Calculated properties

Within rev-vdW-DF2, I* on Si-terminated NbSi2(10-12) with CH3O* preadsorbed at a coverage of 7.8 nm⁻² (surface cell area 1.53 nm²) (remark: this method missed its lab check on clean surfaces; the surface itself rearranges) is found to have a binding energy to the surface (negative if bound) of -1.81 eV and a change in adsorption energy relative to the clean surface (positive = weaker binding) of 1.01 eV.